First-principles data

Compound  Symmetry  Method  Bulk/shear modulus ratio  P-wave velocity VP [km/s]  Transverse elastic wave velocity vt [km/s]  Average acoustic velocity [km/s]  T_Debye [K]  Minimum phonon thermal conductivity [W m⁻¹ K⁻¹]
CdMn(CO₃)₂  R3̄  r2SCAN+U  2.63  6.12  3.08  3.45  464  1.4
ordered Ge₀.₄₃₇₅Si₀.₅₆₂₅  Pm  r2SCAN  1.35  6.78  4.14  4.57  491  1.1